Task: estimate the GGA-PBEsol result for ordered ScGe0.25Si0.75 [Pmm2, #25] (wavelength: 633, thickness: 10).
Answer: minimum plasma frequency over polarization directions 2.20 eV, optical reflectance for 633 nm light 43 %, LSPR quality factor −ε′/ε″ (λ = 633 nm) 0.00, lightness L* 73, redness (a*) -3 and b* -2

Q: What does r²SCAN give for ThAsN [I4/mmm, #139] (wavelength: 1064, thickness: 10)?
A: The minimum plasma frequency over polarization directions is 1.07 eV, the width of the transparency window above the lowest plasmon is 0.00 eV, the optical reflectance for 1064 nm light is 70 %, the LSPR quality factor −ε′/ε″ (λ = 1064 nm) is 3.50, the lightness L* is 81 and the redness (a*) is -6.

Q: What does GGA-PBEsol give for Pt3TiSc2 [P-3m1, #164] (wavelength: 633, thickness: 10)?
A: The minimum plasma frequency over polarization directions is 4.81 eV, the E_p,mid/E_p,max of the three principal plasma energies is 1, the optical reflectance for 633 nm light is 61 %, the LSPR quality factor −ε′/ε″ (λ = 633 nm) is 0.67, the lightness L* is 74 and the redness (a*) is 9.

Q: What does r²SCAN give for Ca3NaF6 [R-3m, #166]?
A: The minimum plasma frequency over polarization directions is 0.01 eV and the flat-surface solar absorptance is 61 %.

Task: estimate the GGA-PBE result for Al4AuPd [P4/mmm, #123] (wavelength: 633, thickness: 10).
Answer: minimum plasma frequency over polarization directions 7.75 eV, width of the transparency window above the lowest plasmon 0.00 eV, optical reflectance for 633 nm light 76 %, LSPR quality factor −ε′/ε″ (λ = 633 nm) 2.15, lightness L* 71 and redness (a*) 35

Q: What does GGA-PBEsol give for SrTl7 [Fm-3m] (wavelength: 532, thickness: 10)?
A: The minimum plasma frequency over polarization directions is 6.34 eV, the E_p,mid/E_p,max of the three principal plasma energies is 1, the optical reflectance for 532 nm light is 80 %, the LSPR quality factor −ε′/ε″ (λ = 532 nm) is 1.68, the lightness L* is 92 and the redness (a*) is 1.

Task: estimate the r2SCAN+rVV10 result for SnHg2F3 [R-3m, #166].
Answer: minimum plasma frequency over polarization directions 0.53 eV, flat-surface solar absorptance 42 %, LSPR quality factor −ε′/ε″ (λ = 633 nm) 1.91 and optical reflectance for 633 nm light 60 %

Task: estimate the GGA-PBEsol result for Ca4PdCd3 [Im-3m] (wavelength: 532, thickness: 10).
Answer: minimum plasma frequency over polarization directions 5.62 eV, E_p,mid/E_p,max of the three principal plasma energies 1, optical reflectance for 532 nm light 46 %, LSPR quality factor −ε′/ε″ (λ = 532 nm) 0.31, lightness L* 74 and redness (a*) 3

Task: estimate the r²SCAN result for Ga26Na8N25 [P3m1, #156] (wavelength: 633, thickness: 10).
Answer: minimum plasma frequency over polarization directions 0.00 eV, E_p,mid/E_p,max of the three principal plasma energies 1, width of the transparency window above the lowest plasmon 1.01 eV, optical reflectance for 633 nm light 10 %, LSPR quality factor −ε′/ε″ (λ = 633 nm) 0.00 and lightness L* 28

Task: estimate the GGA-PBEsol result for AlCuLi [P6_3/mmc, #194] (wavelength: 250, thickness: 10).
Answer: minimum plasma frequency over polarization directions 6.78 eV, E_p,mid/E_p,max of the three principal plasma energies 0.93, optical reflectance for 250 nm light 68 %, LSPR quality factor −ε′/ε″ (λ = 250 nm) 1.64, lightness L* 82 and redness (a*) 5

Task: estimate the r2SCAN+rVV10 result for Ni2Na2KN2 [P4/mbm, #127].
Answer: minimum plasma frequency over polarization directions 0.80 eV, flat-surface solar absorptance 59 %, LSPR quality factor −ε′/ε″ (λ = 633 nm) 0.96, optical reflectance for 633 nm light 40 %, visible light transmittance of a film 10 nm thick 90 % and polarised reflectance contrast ΔR at 633 nm 81 points

Task: estimate the r²SCAN result for Sr3NaF6 [R-3m, #166].
Answer: minimum plasma frequency over polarization directions 0.02 eV and flat-surface solar absorptance 67 %

Q: What does r²SCAN give for 2H-tantalum diselenide [P6_3/mmc, #194]?
A: The minimum plasma frequency over polarization directions is 1.35 eV, the flat-surface solar absorptance is 69 %, the LSPR quality factor −ε′/ε″ (λ = 1550 nm) is 1.46, the optical reflectance for 1550 nm light is 76 %, the polarised reflectance contrast ΔR at 1550 nm is 13 points and the E_p,mid/E_p,max of the three principal plasma energies is 1.

Q: What does GGA-PBEsol give for ZnPtGe [Pnma, #62] (wavelength: 633, thickness: 10)?
A: The minimum plasma frequency over polarization directions is 6.01 eV, the E_p,mid/E_p,max of the three principal plasma energies is 0.87, the optical reflectance for 633 nm light is 76 %, the LSPR quality factor −ε′/ε″ (λ = 633 nm) is 1.52, the lightness L* is 84 and the redness (a*) is 3.

Task: estimate the r²SCAN result for NaSrHg2 [Amm2].
Answer: minimum plasma frequency over polarization directions 3.43 eV, flat-surface solar absorptance 33 %, LSPR quality factor −ε′/ε″ (λ = 800 nm) 1.06, optical reflectance for 800 nm light 75 %, visible light transmittance of a film 10 nm thick 57 % and polarised reflectance contrast ΔR at 800 nm 23 points

Task: estimate the r2SCAN+rVV10 result for rutile tantalum dioxide.
Answer: minimum plasma frequency over polarization directions 3.01 eV, flat-surface solar absorptance 53 %, LSPR quality factor −ε′/ε″ (λ = 633 nm) 1.09, optical reflectance for 633 nm light 36 %, visible light transmittance of a film 10 nm thick 88 % and polarised reflectance contrast ΔR at 633 nm 81 points

Task: estimate the r²SCAN result for Bi7Sr [Pm-3m, #221].
Answer: minimum plasma frequency over polarization directions 6.48 eV, flat-surface solar absorptance 8 %, LSPR quality factor −ε′/ε″ (λ = 633 nm) 7.22, optical reflectance for 633 nm light 95 % and visible light transmittance of a film 10 nm thick 43 %

Q: What does r²SCAN give for Zn2MgY2 [I4/mmm, #139] (wavelength: 250, thickness: 10)?
A: The minimum plasma frequency over polarization directions is 3.11 eV, the lowest plasmon energy is 12.07 eV, the lightness L* is 84 and the width of the hyperbolic energy window is 0.00 eV.

Q: What does GGA-PBE give for Ca2Pt2Ge [Immm] (wavelength: 633, thickness: 10)?
A: The minimum plasma frequency over polarization directions is 2.09 eV, the optical reflectance for 633 nm light is 49 %, the LSPR quality factor −ε′/ε″ (λ = 633 nm) is 0.00, the lightness L* is 74, the redness (a*) is -1 and the b* is 8.

Task: estimate the r²SCAN result for cubic double perovskite IrYBa2O6.
Answer: minimum plasma frequency over polarization directions 1.86 eV, flat-surface solar absorptance 79 %, LSPR quality factor −ε′/ε″ (λ = 633 nm) 0.00, optical reflectance for 633 nm light 16 %, visible light transmittance of a film 10 nm thick 81 % and polarised reflectance contrast ΔR at 633 nm 0 points

Task: estimate the r²SCAN result for molybdenum diphosphide (MoP2) [Cmc2_1, #36] (wavelength: 633, thickness: 10).
Answer: minimum plasma frequency over polarization directions 1.80 eV, optical reflectance for 633 nm light 47 %, LSPR quality factor −ε′/ε″ (λ = 633 nm) 0.00, lightness L* 75, redness (a*) -1 and b* 1

Q: What does GGA-PBEsol give for BaPt2Al2 [P4/nmm] (wavelength: 633, thickness: 10)?
A: The minimum plasma frequency over polarization directions is 3.15 eV, the E_p,mid/E_p,max of the three principal plasma energies is 1, the optical reflectance for 633 nm light is 64 %, the LSPR quality factor −ε′/ε″ (λ = 633 nm) is 0.74, the lightness L* is 81 and the redness (a*) is -4.

Q: What does r2SCAN+rVV10 give for Ta3KS6 [R32, #155]?
A: The minimum plasma frequency over polarization directions is 0.13 eV, the flat-surface solar absorptance is 73 %, the LSPR quality factor −ε′/ε″ (λ = 633 nm) is 0.00 and the optical reflectance for 633 nm light is 21 %.

Task: estimate the GGA-PBEsol result for In2PdY [Cmcm, #63] (wavelength: 633, thickness: 10).
Answer: minimum plasma frequency over polarization directions 3.15 eV, optical reflectance for 633 nm light 54 %, LSPR quality factor −ε′/ε″ (λ = 633 nm) 0.11, lightness L* 78, redness (a*) -1 and b* 2

Task: estimate the GGA-PBEsol result for NiCoScSi2 [I-4m2, #119] (wavelength: 633, thickness: 10).
Answer: minimum plasma frequency over polarization directions 2.80 eV and E_p,mid/E_p,max of the three principal plasma energies 0.68

Q: What does GGA-PBEsol give for Sn2Pb5Sr [I4/mmm, #139] (wavelength: 532, thickness: 10)?
A: The minimum plasma frequency over polarization directions is 4.89 eV, the optical reflectance for 532 nm light is 81 %, the LSPR quality factor −ε′/ε″ (λ = 532 nm) is 1.63, the lightness L* is 92, the redness (a*) is -3 and the b* is 2.

Q: What does GGA-PBEsol give for CaPd2Al2 [I4/mmm] (wavelength: 633, thickness: 10)?
A: The minimum plasma frequency over polarization directions is 4.16 eV, the E_p,mid/E_p,max of the three principal plasma energies is 1, the optical reflectance for 633 nm light is 84 %, the LSPR quality factor −ε′/ε″ (λ = 633 nm) is 2.38, the lightness L* is 91 and the redness (a*) is -5.

Q: What does r²SCAN give for Ta2KO5 [I4_1/amd, #141]?
A: The minimum plasma frequency over polarization directions is 0.27 eV, the flat-surface solar absorptance is 55 %, the LSPR quality factor −ε′/ε″ (λ = 633 nm) is 0.00, the optical reflectance for 633 nm light is 16 %, the visible light transmittance of a film 10 nm thick is 87 % and the polarised reflectance contrast ΔR at 633 nm is 40 points.

Q: What does GGA-PBEsol give for SnInMg4Li [P4/mmm, #123] (wavelength: 250, thickness: 10)?
A: The minimum plasma frequency over polarization directions is 3.30 eV, the E_p,mid/E_p,max of the three principal plasma energies is 1, the optical reflectance for 250 nm light is 78 %, the LSPR quality factor −ε′/ε″ (λ = 250 nm) is 2.72, the lightness L* is 88 and the redness (a*) is -4.

Q: What does GGA-PBEsol give for Heusler InPd2Lu (wavelength: 633, thickness: 10)?
A: The minimum plasma frequency over polarization directions is 6.17 eV, the optical reflectance for 633 nm light is 68 %, the LSPR quality factor −ε′/ε″ (λ = 633 nm) is 1.30, the lightness L* is 77, the redness (a*) is 6 and the b* is 34.

Task: estimate the r²SCAN result for ordered Ba0.5Sr0.5 [Pm-3m, #221] (wavelength: 633, thickness: 10).
Answer: minimum plasma frequency over polarization directions 2.33 eV, E_p,mid/E_p,max of the three principal plasma energies 1, optical reflectance for 633 nm light 66 %, LSPR quality factor −ε′/ε″ (λ = 633 nm) 1.11, lightness L* 82 and redness (a*) 0.00

Task: estimate the r²SCAN result for Y5S7 [C2/m, #12].
Answer: minimum plasma frequency over polarization directions 0.95 eV, flat-surface solar absorptance 77 %, LSPR quality factor −ε′/ε″ (λ = 633 nm) 0.00, optical reflectance for 633 nm light 13 %, visible light transmittance of a film 10 nm thick 89 % and polarised reflectance contrast ΔR at 633 nm 7 points